{"formula": "MoO(OH)Cl2* + H* -> MoOCl2* + H2O* on Mo (111)", "xc": "rev-vdW-DF2", "remark": "this method missed its lab check; the saddle is only one stage's, and another may be higher; DFT didn't follow the whole path", "activation energy relative to the separately adsorbed reactants [eV]": 1.86}